Crystal; Functional; Shortest interfacial Co–Si bond, adsorbate Co to surface Si [angstrom]; Shortest Co_ads–Co_surf distance [angstrom]; Shortest interfacial C–Si bond, adsorbate C to surface Si [angstrom]; Maximum Co-C bond length within the adsorbate [angstrom]; Longest intra-adsorbate C-C bond length [angstrom]
Co(cyclo[CCHCHCHCH]) adsorbed on Co/Si-terminated CoSi2(110); rev-vdW-DF2; 2.35; 2.58; 1.87; 2.24; 1.50